crystal; symmetry; case; method; remark; result
hydrogen-covered AlN(000-1); -; reaction AlCH3(g) + H* → AlH(CH3)* (insertion in a surface bond) at a surface N atom, H on three of every four top atoms, 1.00 nm² cell; transition-state theory on rev-vdW-DF2//r2SCAN+rVV10; not checked against measurements; "log10 of the rate of crossing the barrier in s⁻¹ (from the gas at 1 Torr, per free site, 1600 °C) 4.4; log10 of the rate constant of crossing the barrier in s⁻¹ (from the adsorbed state, 1100 °C) 10.6; log10 of the rate constant of crossing the barrier in s⁻¹ (from the adsorbed state, 1350 °C) 11.0; log10 of the rate constant of crossing the barrier in s⁻¹ (from the adsorbed state, 1600 °C) 11.3"
alpha-quartz SiO2; P3221; S on O's site next to a vacancy of Si, charge +1, spin 1/2, about C1 symmetry, nucleus: Si with 4 O at 1.59 to 1.64 Å, 2.99 Å from the atom with the most spin; DD-PBE0 on HSE06 geometries; this charge is never the stable one; net spin on the atom (in its Voronoi cell) 0.004 electrons
fluorinated (-111) surface of monoclinic HfO2 with 18.3 fluorine atoms per square nanometer; -; one impact of a neutral 50 eV Kr atom, 0° incidence, line of flight 1.14 Å from F located 1.0 Å above the top and 1.30 Å from Hf located 0.5 Å under the top, surface temperature 0 K, at the frame of greatest force on the projectile; r2SCAN molecular dynamics; one trajectory, not a mean; "force on the projectile 36.4 eV/Å; distance from the projectile to the nearest Hf atom 1.86 Å; depth of the projectile (below the host's highest atom, negative above it) -0.54 Å; kinetic energy of the projectile 17.02 eV"
unsaturated bond on a Si atom bonded to three other Si atoms, close to the interface of Al2O3 on Si(001); -; 0.5 Å into the Si from interface 2, the lower (001) face of Si against Al2O3, total charge 0, reaction: Si• + NH3 → Si-NH2 + H; hybrid DFT (HSE06); "one path at one site in one model; the bonds that change differ from those named; not checked against measurements"; energy of the transition state relative to the neutral dangling bond alone and NH3 in the gas 0.81 eV
initially bare α-MoO3(010), after adsorbing 5.4 HF per nm²; -; 1.29 nm² cell; r2SCAN+rVV10; "a rebuilt layer, which a real surface needn't reach; the slab may be too thin"; shift of the vacuum level from the unmodified surface (against the potential deep in the slab) -0.89 eV
In-Ga-O in the amorphous phase (In:Ga at. ratio 3:1); -; "In atom (bonded to 6 O; 3.92 Å from the defect) at an O vacancy holding one H (charge +1; as H on metal; the missing O was bonded to 3 In; nearest metals In at 2.2 Å, In at 2.5 Å, In at 2.6 Å, In at 2.8 Å and Ga at 3.0 Å)"; HSE06 on r2SCAN geometries; "such values missed their lab check, which had only other elements; a learned potential made the glass"; quadrupole coupling C_Q of ¹¹⁵In 161 MHz
individual Au atom on an uncovered RuO2(110) substrate; -; -; rev-vdW-DF2; -; "distance to the nearest Ru atom (at the easiest hop's saddle) 2.66 Å; height above the clean surface's outermost atom (at the easiest hop's saddle) 1.15 Å; Bader charge (at the easiest hop's saddle) -0.17 e; magnitude of its Hirshfeld spin moment (at the easiest hop's saddle) 0.01 μB"
Si-C bond scission in Si(OH)2F-CH3 (low-k SiCOH cluster model) by aqueous F⁻ in the presence of NH4⁺; -; with 3 extra water molecules treated explicitly, 1 mol L⁻¹ preassembled etchant, via an associative pathway; B3LYP-D4/C-PCM; this method missed its lab check; Gibbs energy rise at 25 °C (between the two points that set ωB97M-V's barrier) 190.8 kJ/mol
monolayer H-terminated Ge(111) (one H per top Ge atom) after adsorbing 0.8 HCl molecules per nm²; -; A = 1.25 nm² per surface cell; r2SCAN+rVV10; "a rebuilt layer, which a real surface needn't reach; this method missed its lab check on level shifts"; shift of the vacuum level from the unmodified surface (against the potential deep in the slab) 0.52 eV
NiAl; Pm-3m; Bi migration by the vacancy mechanism, on Al's site, paired with a vacancy of Al; RPBE on r2SCAN geometries; "not checked against measurements; in the lowest pair an atom of Ni has filled the Al vacancy and left its own site empty"; solute-vacancy binding energy (positive if they attract) 0.91 eV
vacant oxygen site near the boundary between the Al2O3 overlayer and indium-terminated InP(001); -; 5.8 Å into the amorphous Al2O3 from interface 1, the upper cation-terminated (001) face of InP against Al2O3, at a site bonded to 3 Al; DFT (r2SCAN); "one site in one model; one charge is only metastable; the same calculation in HSE06 missed its lab check"; transition level above valence band of InP (+1/0) 1.73 eV
a Si dangling bond (backed by three C) with added O near the interface of SiO2 on the polar faces of 4H-SiC (model 3); -; 0.7 Å into the 4H-SiC from interface 1, the Si face, (0001), of 4H-SiC against SiO2; hybrid DFT (HSE06); "one site in one model; the site was built around H, so may be tight; a lower structure may be missing; the passivant also bonds to other atoms; the defect moves or rebonds away from this site; not checked against measurements"; "binding energy (positive if bound) relative to a free O atom (charge +1 before and after) 3.26 eV; binding energy (positive if bound) relative to a free O atom (Fermi level at the VBM of 4H-SiC) 3.26 eV"
Ga-Zn-O in the amorphous phase (Ga:Zn at. ratio 2:1); -; "Ga atom (bonded to 4 O; 1.72 Å from the defect) at an O vacancy with two H 3.4 and 5.8 Å away (charge +2; as one H on metal and a hydroxyl; the missing O was bonded to 2 Ga and 1 Zn; the metals nearest to the vacant site are Ga at 1.7 Å, Ga at 2.0 Å, Zn at 2.2 Å, Ga at 3.3 Å and Zn at 3.4 Å)"; DFT (r2SCAN); "not checked against measurements; a learned potential made the glass; includes a lasting rearrangement of the glass; without the cell's charged background, about 0.2 eV higher per unit of positive charge; with the core hole its sign may differ"; "initial-state Ga 1s binding-energy shift (relative to its element's mean in the defect-free film) 0.52 eV; initial-state Ga 1s binding-energy shift (relative to the same atom without the defect) 0.21 eV"
GaAs; -; W(Ga), charge +1, spin 1, about Td symmetry, nucleus: As with 1 W at 2.46 Å and 3 Ga at 2.49 Å, 2.46 Å from the atom with the most spin, mean of 4 alike; hybrid DFT (HSE06); "the isotropic part lacks core polarization; in a test radical the isotropic part was over 25% off the all-electron value"; "principal ⁷⁵As hyperfine value (smallest in size) -36.3 MHz; principal ⁷⁵As hyperfine value (middle in size) -36.3 MHz; principal ⁷⁵As hyperfine value (largest in size) -53.4 MHz"
In-Zn-O in the amorphous phase (In:Zn at. ratio 1:5); -; "O atom (bonded to 2 In and 2 Zn; 3.26 Å from the defect) at interstitial H (charge -1; as a hydroxyl; nearest metals Zn at 2.4 Å, Zn at 2.6 Å, Zn at 2.7 Å, Zn at 2.9 Å and Zn at 3.0 Å)"; LAK on r2SCAN geometries; "such values missed their lab check; a learned potential made the glass; it may ionize in a larger cell; metals trap two of the electrons, and in HSE06 such forms are almost never as stable as charge +1"; quadrupole coupling C_Q of ¹⁷O 2.43 MHz
tetragonal (P42/nmc) Hf0.5Zr0.5O2 co-doped with 6.25 at.% Ba and 6.25 at.% W (cation basis); -; zero stress, one Hf14Zr14Ba2W2O64 special quasirandom structure (SQS); r2SCAN+rVV10; the tetragonal cell is distorted, and is tetragonal only on average; "mean Born effective charge of Ba 2.87 e; mean Born effective charge of Hf 5.29 e; mean Born effective charge of Zr 5.40 e; mean Born effective charge of W 6.32 e; mean Born effective charge of O -2.63 e"
the aqueous cleavage of the Si-N bond of Si(OH)3-NHSiH3 (a cluster model of silicon nitride) by water; -; 4 further explicit waters, in pure water, associative path; B3LYP-D4/C-PCM; "this method missed its lab check; ωB97M-V's Si-N barriers are far below those from measured etch rates"; Gibbs energy rise at 25 °C (between the two points that set ωB97M-V's barrier) 90.2 kJ/mol
tetragonal Ru2Al3; I4/mmm; Hf diffusion by exchange with a vacancy, starting from Hf_Ru + V_Ru, lowest-energy pair with Hf moved to the Al site; RPBE on r2SCAN geometries; "not checked against measurements; the host rearranges differently round the pair and the lone vacancy"; solute-vacancy binding energy (positive if they attract) 0.24 eV
gas-phase dissociative ionization e⁻ + Hf(NiPr2)(OMe)3 → Hf(NiPr2)(OMe)2⁺ (rearranged) + OCH3 + 2 e⁻; -; -; ωB97M-V//ωB97X-D3(BJ); not checked against measurements; thermochemical threshold energy at 0 K 10.41 eV
otherwise H-covered Si(001)-2×1; -; gain peak (mostly the Ge-H stretch of GeH bonded to Ge and two Si) in the infrared difference spectrum (after less before, reacting groups only, field normal to the surface, 20 cm-1 line width) of the step SnH4(g) → SnH3* + H* (at the two atoms of one dimer (bare Ge and bare Ge)), 2.4 nm² cell; r2SCAN+rVV10; "not checked against measurements; the product may have lower forms"; infrared intensity gained (per cell, as that of one line of the same height) 22 km/mol
the reaction Pt(PF3)* → Pt* + PF3* on Si-terminated PtSi(011) (axes b < a < c) precovered with 10.1 Si per nm²; -; 1.58 nm² cell; RPBE//rev-vdW-DF2; "the saddle has no imaginary mode on a rigid slab; it binds differently on the clean surface"; energy of the transition state less that on the clean surface, both relative to the gas -1.06 eV
Ag dopant at a twin boundary on the (21-31) plane of hcp ruthenium; -; substitutional at Ru site, 3.21 solute atoms/nm²; LAK + Landauer transport; "the same calculation in r2SCAN missed its lab check on pure metals' clean boundaries; may not be converged"; "specific resistance added to the clean boundary's 0.088 fΩ m²; specific resistance 0.866 fΩ m²; mean electron reflection probability 56.8 %; Landauer conductance per area 0.6558 ×10¹⁵ S/m²"
amorphous In-Ga-Zn oxide (In:Ga:Zn = 1:2:1); -; In atom (bonded to 5 O at 2.09 to 2.19 Å), defect-free, quenched sample 8; HSE06 on r2SCAN geometries; "such values missed their lab check, which had only other elements; a learned potential made the glass"; quadrupole coupling C_Q of ¹¹⁵In 261 MHz
4H-SiC; P63mc; (v(C)–Ga(Si)) defect complex, 4H polytype, charge 0, spin 1/2, on the hexagonal site of Si and the quasi-cubic site of C, about Cs symmetry, nucleus: Ga with 3 C at 1.98 to 2.00 Å, part of the defect, 3.11 Å from the atom with the most spin; DD-PBE0 on HSE06 geometries; "rough, as it's sensitive to the k-mesh; the isotropic part lacks core polarization"; "isotropic ⁶⁹Ga hyperfine coupling a -48.2 MHz; axial ⁶⁹Ga hyperfine coupling b (A∥ = a + 2b) -2.94 MHz"